First-principles data

## Cu2Co (No. 139), (100) facet, 4.9 Å film
PET-OMat-S (machine-learned potential) results
E_surf: 1.86 J/m2

## InCuSSe (No. 160), (11-20) facet, 8.0 Å film
DFT-PBE results
E_surf: 0.27 J/m2

## AlGaAg2Se4 (No. 82), Ge_Ga, 1 in 4
RPBE results
remark: doubtful: it includes the strain energy of another functional's geometry
ΔE_sub: 1.46 eV

## aluminum nitride (AlN), Cd_Al, 1 in 36
DFT-PBEsol results
total magnetic moment per cell: 1 μB
largest local magnetic moment (spin contribution): 0.142 μB

## Mo2S2SeTe, freestanding sheet
DFT-PBE results
remark: doubtful
electron affinity χ: 3.49 eV

## ZrSiC2 (No. 186), (11-20) facet, 8.2 Å film
PET-MAD-S 1.6 (machine-learned potential) results
E_surf: 1.08 J/m2

## HfSeTe, freestanding sheet
WC results
DOS within ~0.4 eV of E_F: 0.218 states/eV per atom

## rock salt scandium bismuthide (No. 225), (001) facet, 14.9 Å film
DFT-PBEsol results
E_vac − E_F: 4.21 eV

## titanium aluminide (TiAl) (No. 12), (001) facet, 8.6 Å film
DFT-PBEsol results
E_surf: 2.33 J/m2

## Mn2AsPO8 (No. 38)
DFT-PBE results
volumetric mass density: 4.079 g/cm^3
average nearest-neighbor distance: 1.675 Å
lattice constant a: 6.532 Å
length of lattice vector b: 5.427 Å
lattice parameter c: 7.895 Å
mean separation ⟨d⟩ between phosphorus and its 4 closest neighbors: 1.560 Å

## Ge3Si (No. 160), (11-20) facet, 9.9 Å film, hydrogen-capped
MS2 results
remark: doubtful: it includes the strain energy of another functional's geometry
surface formation energy with respect to the bulk and H2 molecules: 0.218 J/m2

## Zn2MgO3 (No. 146), neutral v_Mg (site 1 of 2), 24-atom cell, from the pure elements
DFT-PBEsol results
energy of formation: 8.21 eV

## gadolinium orthogallate (GdGaO3) (No. 12)
SevenNet-0 (machine-learned potential) results
E_form: -2.70 eV atom⁻¹

## Zn2Cd4S3Se3 (No. 156)
HSE06@PBE results
theoretical largest E_g near the Fermi energy: 1.656 eV
theoretical electronic gap between occupied and empty levels: 1.656 eV

## TiHf2C2O (No. 139), (110) facet, 4.5 Å film
WC results
E_vac − E_F: 2.61 eV

## ZrSSe (No. 156), freestanding sheet, 3 layers
DFT (LDA) results
remark: doubtful
electron affinity χ: 5.46 eV